DFT results

Crystal	Case	Theory	Remark	Enthalpy of mixing from the two-dimensional end members Ga2SeS and Ga2TeS of the same structure type [meV per atom]
Ga4TeSeS2	two-dimensional crystal	r2SCAN	doubtful: the cell and its end members may not have kept one structure	-0.041
Ga8Te3SeS4	sheet	r2SCAN	doubtful: the cell and its end members may not have kept one structure	0.431